Computed values

A surface Si atom (bonded to Si and 2 Ge, and to O of the adsorbate; 2.6 Å below the adsorbate-free surface's top heavy atom) beside reacted MoO2Cl2 (split into Cl2HMoO (with H from the slab, on Ge) and O (on Si)) on Si0.5Ge0.5(100)-(2×1), with one H on each dimer atom (coverage 0.82 per nm²) was studied in r²SCAN on r²SCAN+rVV10 geometries (remark: one random arrangement of the alloy; other products may be lower), where its net Bader charge of the silicon atom in the ground state equals 1.12 e and its net Bader charge of the core-ionized silicon atom, core-hole charge included equals 0.20 e.
The band of the scissor of SiH2 bonded to C and Si (one mode per cell) at the reacting site after the step SiH3CH3(g) → SiH2CH3* + H* (at an adatom and the nearest rest atom (bare Si and bare Si)) on clean Si(111)-2×2 with adatoms (1.5 nm² supercell) was studied in r²SCAN+rVV10 (remark: the product may have lower forms), where its harmonic vibrational frequency equals 931 cm⁻¹ and its ν̃_harm with H replaced by ²H equals 687 cm⁻¹.
Within optB88-vdW//rev-vdW-DF2, (CH3)2NNH2* → CH3N(CH2)NH2* + H* on Mo(110) precovered with 1.8 CH2CHCHCH2/nm² (1.12 nm² surface supercell) (remark: the same calculation in rev-vdW-DF2 missed its lab check on clean surfaces' barriers) is found to have a barrier height from the adsorbed reactant to the transition state of 0.43 eV and a transition-state destabilization relative to the clean surface, both energies referenced to the gas (positive = less stable) of 0.21 eV.
an unsupported (100) nanosheet of 6 cation layers taken from the θ polymorph of Al2O3 (C2/m) (indexed on a 11.8 × 2.9 × 5.6 Å cell, 2×1 cell, with 2 × (O replaced by NH) on each face per 33 Å² cell) was studied in r²SCAN+rVV10 (remark: not checked against measurements; sensitive to the arrangement of H; the k-mesh can miss a band edge), where its bulk-referenced electron affinity (average of the two surfaces) equals 0.25 eV.
Within RPBE//rev-vdW-DF2, the reaction Mo(OH)* + H* → Mo* + H2O* on Si-terminated tetragonal MoSi2(112) (remark: the saddle is only one stage's, and another may be higher; DFT didn't follow the whole path) is found to have an Ea relative to separately adsorbed reactants of 1.72 eV.
one Fe atom on free-standing monolayer 1H-TaS2 with two S vacancies, one in each face and as close as they can be (where it lands) was studied in rev-vdW-DF2, where its q_Bader(Fe) equals -0.53 e, its Hirshfeld spin population of Fe, N↑ − N↓ equals 0.00 μ_B, its net spin moment equals 0 μ_B and its shortest Fe–Ta distance d_min equals 2.32 Å.
Within DD-r²SCAN, W on In's site next to a vacancy of In in InGaZnO4 (P2/m) (with its cations ordered, in its lowest form at each charge) (remark: the supercell may bias an open shell's anisotropy; not checked against measurements) is found to have a slope of defect formation energy vs. (001) biaxial tensile strain, charge state -1, Fermi level at VBM of 99 meV/% and a slope of defect formation energy vs. tensile strain, uniaxial stress along [100], charge -1, Fermi level at the valence band edge of 24 meV/%.
Within r²SCAN+rVV10, the etch step (*O)3Si(OH) + HCl(g) → (*O)3SiCl + H2O(g) (HCl replacing OH) on α-cristobalite SiO2(101) with 4.9 ≡Si-OH per nm² (one OH per surface Si bearing it) (surface unit cell of 1.63 nm²) is found to have a product-state length of the new Si-Cl bond of 2.02 Å.
Within binary-encounter-Bethe (BEB) theory on Hartree-Fock orbitals with an ωB97M-V threshold, gaseous TiCl3(OAc) (name: (acetato)trichlorotitanium) (remark: not checked against measurements; Hartree-Fock's electronic state may differ from DFT's) is found to have a total electron impact ionisation cross-section at 12 eV of 0.0970 Å², a total electron impact ionisation cross-section at 15 eV of 1.29 Å², a total electron impact ionisation cross-section at 20 eV of 5.11 Å², a total electron impact ionisation cross-section at 30 eV of 11.0 Å², a total electron impact ionisation cross-section at 50 eV of 16.2 Å² and a total electron impact ionisation cross-section at 70 eV of 17.7 Å².
Within r²SCAN+rVV10 on rev-vdW-DF2 geometries, an ordered monolayer of the carboxylic acid C13H26O2 (R-COOH → RCOO* + H*, R = dodecyl, H* on a surface anion) on anatase-type TiO2 with a clean exposed (101) plane (remark: not checked against measurements; a small difference, which magnifies errors) is found to have a ΔE_rxn per additional molecule for a coverage change from 2.58 to 3.45 nm⁻² (exothermic if negative) of -2.3 eV and a ΔE_rxn per additional molecule for a coverage change from 3.45 to 5.17 nm⁻² (exothermic if negative) of -2.1 eV.
Within transition-state theory with Eckart tunneling on CCSD(T)//ωB97X-D3(BJ), the addition MoOCl3(g) + CH3OH(g) → Mo(CH3O)(OH)Cl3(g) (remark: not checked against measurements; may be far slower at low pressure; its basis overbinds saddles with such heavy atoms, so the barrier is probably too low) is found to have a log₁₀ of the rate coefficient in cm³ molecule⁻¹ s⁻¹ at 100 °C in the high-pressure limit of -24.7, a log₁₀ of the rate coefficient in cm³ molecule⁻¹ s⁻¹ at 200 °C in the high-pressure limit of -22.9, a log₁₀ of the rate coefficient in cm³ molecule⁻¹ s⁻¹ at 300 °C in the high-pressure limit of -21.5 and a log₁₀ of the rate coefficient in cm³ molecule⁻¹ s⁻¹ at 400 °C in the high-pressure limit of -20.5.
Carbon on the indium site at the (10-10) inversion domain boundary (IDB*) in hexagonal indium nitride (P63mc) (net charge +1 e) was studied in r2SCAN, where its Bader charge on C at the site closest to the fault plane equals 1.19 e, its nearest-neighbour distance of C at the site closest to the fault plane equals 1.409 Å, its QTAIM charge of C at a site remote from the fault equals 1.22 e and its nearest-neighbor distance of C far from the fault equals 1.398 Å.
Within transition-state theory on r²SCAN+rVV10, the etch step *HfF5 + HCl(g) → *HfF5-Cl + H (on 1 O) (HCl splitting its H-Cl bond) on amorphous HfO2 with 6.7 F per nm² (at a site where one Hf atom starts bonded to F at 1.89, F at 2.06, F at 2.09, F at 2.15, F at 2.16, O at 1.96 Å, 1.19 nm² cell) (remark: not checked against measurements; one patch of a glass that a learned potential made; one site of one small amorphous model; the surface is metastable, as it has a lower form) is found to have a log10 of the pseudo-first-order rate constant in s⁻¹ per free site, from the gas at 1 Torr and 25 °C of 3.8, a log10 of the pseudo-first-order rate constant in s⁻¹ per free site, from the gas at 1 Torr and 250 °C of 3.1, a log10 of the pseudo-first-order rate constant in s⁻¹ per free site, from the gas at 1 Torr and 600 °C of 2.9, a log10 of the first-order rate constant in s⁻¹ for reaction of the adsorbed reactant at 25 °C of 7.0, a log10 of the first-order rate constant in s⁻¹ for reaction of the adsorbed reactant at 250 °C of 8.9 and a log10 of the first-order rate constant in s⁻¹ for reaction of the adsorbed reactant at 600 °C of 9.9.
a-In-Ga-O (In:Ga = 2:1) containing an O_i defect (site that forms a peroxide in charge state 0, with one O bonded to In at 2.26 and 2.35 Å and the other to Ga at 1.93 Å and In at 2.21 and 2.40 Å) was studied in r2SCAN (remark: a learned potential made the glass; not checked against measurements, and a related check on crystals missed; one site in one model; includes a lasting rearrangement of the glass), where its (0/2-) transition level above the valence band equals 0.54 eV.
O on C's site next to P on Si's site in 3C-SiC (F-43m) (in its lowest form at each charge) was studied in HSE06 (remark: the pair may not be bound; not checked against measurements), where its V_rel (q = +3, EF = VBM) equals -1.7 Å^3, its V_rel (q = +3, EF = CBM) equals -2.9 Å^3, its slope of defect formation energy vs. (001) biaxial tensile strain, charge state +3, Fermi level at VBM equals 33 meV/%, its strain sensitivity of the defect formation energy under [110] uniaxial tensile stress, signed minimum over orientations (q = +3, Fermi level at VBM) equals -25 meV/% and its max. dE_f/dε over orientations (uniaxial stress ∥ [110], tensile ε > 0, q = +3, EF = E_VBM) equals 59 meV/%.
Within HISS, a near-interface Si vacancy in Si4O5N2/Si(001) (0.6 Å into the Si from interface 2, at a site bonded to 2 O + 2 Si, Fermi level at the VBM of Si, against Si) (remark: one site in one model; includes a wider rearrangement of the stack; the carrier is trapped on other atoms nearby; a charge may be bound only by the small cell; not checked against measurements) is found to have a formation energy (q = +1) of 3.67 eV.